Calculated properties

| Compound | Symmetry | Case | Method | Remark | Result | lab value |
|---|---|---|---|---|---|---|
| orthorhombic ZrI2Cl | Amm2 | S substitutional on I (SI) (site 2 of 3), 1 in 16 | HSE06+D3(BJ) | doubtful | calculated largest E_g near the Fermi energy 0.540 eV | - |
| tetragonal Sr-Pd-Au compound Sr8Pd5Au | I-4 | Ag substitutional on Pd (AgPd) (site 1 of 2), 5% Ag | GGA-PBEsol | - | density of electronic states g(E) within roughly 0.4 eV on either side of the Fermi level 0.451 states/eV per atom | - |
| CoPt2Ni4 | - | (100) film, about 8 Å thick (on the ordered crystal's own axes), with Au for the outermost Pt | HSE | - | magnetic moment 0.9 μB/atom | - |
| LiAgC2 | P-6m2 | (11-20) surface, 3.8 Å film | HSE | - | E_surf 0.2 J/m^2 | - |
| orthorhombic Hf-Ti-Cu-Ga compound HfTi2Cu3Ga3 | Amm2 | - | GGA-PBEsol | - | cell volume per atom 15 Å³/atom | - |
| Zr2MoAu | P4/mmm | (110) surface, 7.2 Å film | optB88-vdW | - | calculated band gap E_g 0.0 eV | - |
| triclinic Cd4Hg2S3Te3 | P1 | neutral antisite Te on the Cd sublattice (TeCd) (site 2 of 4), 24-atom cell | PBEsol+D3(BJ) | - | net μ_spin per cell 0.000 μB; largest local magnetic moment (spin contribution) 0.000 μB | - |
| tetragonal cesium thallium chloride (Cs2TlCl5) | I4mm | neutral vacant Cl site (VCl) (1-fold site), 32-atom cell | GGA-PBEsol | - | net μ_spin per cell 1 μB; largest local magnetic moment (spin contribution) 0.227 μB | - |
| monoclinic silicon diselenide | P2_1/c | Ru substitutional on Si (RuSi) (site 2 of 2), 1 in 8 | HISS | doubtful | calculated largest E_g near the Fermi energy 1.237 eV | undoped SiSe2 (phase not stated): band gap 2.4 eV |
| monoclinic cesium palladium platinum telluride (Cs4PdPtTe4) | C2/m | - | TM | - | cell volume per atom 37 Å³/atom | - |
| tetragonal molybdenum tungsten iron silicide (MoWFe6Si4) | I4/mmm | - | GAM | - | cell volume per atom 11 Å³/atom | - |
| triclinic Ga3BAs4 | P1 | Hg substitutional on B (HgB), 1 in 4 | PET-OMat-S (machine-learned potential) | - | substitution energy -0.5 eV | - |
| trigonal Nb2W2S7Te | P3m1 | - | r2SCAN+D3(BJ) | - | density of electronic states g(E) within roughly 0.4 eV on either side of the Fermi level 0.431 states/eV per atom | - |
| orthorhombic hafnium cobalt arsenide (HfCoAs) | Pnma | (100)-oriented surface, 9.6 Å film | DFT-LDA | doubtful: it includes the strain energy of another functional's geometry | E_surf 2.5 J/m^2 | - |
| tetragonal Mg-Cu-Zn compound Mg5CuZn4 | P4/mmm | - | DFT-LDA | - | density of electronic states g(E) within roughly 0.4 eV on either side of the Fermi level 0.279 states/eV per atom | - |
| tetragonal RbCuFCl2 | I4/mcm | S substitutional on F (SF), 1 in 6 | GGA-PBEsol | - | density of electronic states g(E) within roughly 0.4 eV on either side of the Fermi level 0.316 states/eV per atom | - |
| BaSiSe3 | C2/m | - | rev-vdW-DF2 | - | m_e* 0.74 m_0 | - |
| VTa2NbC4 | I-4m2 | neutral Nb vacancy, 32-atom cell | r²SCAN | - | average displacement of first-nearest-neighbor atoms away from the defect site -0.004 Å; maximum host-atom displacement 0.186 Å | - |
| monoclinic barium yttrium copper selenide (BaYCuSe3) | P2_1/m | - | GGA-PBEsol | - | cell volume per atom 26 Å³/atom | - |
| rhombohedral lanthanum silver aluminum germanide (LaAgAl4Ge2) | R-3m | (10-10)-oriented surface, 6.1 Å film | HSE | doubtful: it includes the strain energy of another functional's geometry | E_surf 1.1 J/m^2 | - |
| monoclinic ordered Sc2S0.5Te2.5 | C2/m | (010)-oriented surface, 7.8 Å film | HSE | - | calculated E_g (direct) 0.815 eV | - |
| monoclinic As4Te3 | C2/m | - | MN15 | - | calculated band gap E_g 0.9 eV | - |
| monoclinic magnesium iron fluoride (MgFeF4) | C2/c | (001)-oriented surface, 3.6 Å film | GGA-PBEsol | - | magnetic moment 0.7 μB/atom | - |
| monoclinic Pb3SnSSe3 | Cm | (010)-oriented surface, 8.5 Å film | HSE | - | E_surf 0.2 J/m^2 | - |